wurtzite ZnO (space group P63mc), Pt on Zn's site, neutral, 2 unpaired electrons, Pt relaxed off the site, 1e20 defects/cm³
functional: PBEsol (partly with r2SCAN force constants) + T-matrix and Boltzmann transport
remark: the same calculation in r2SCAN missed its lab check; leaves out scattering by the defect's spin or reorientation; the longest shear waves are probably too slow; sensitive to a small gap between the defect's levels
average phonon-defect scattering rate at 0.5 THz: 0.62 ns⁻¹
average phonon-defect scattering rate at 1 THz: 180 ns⁻¹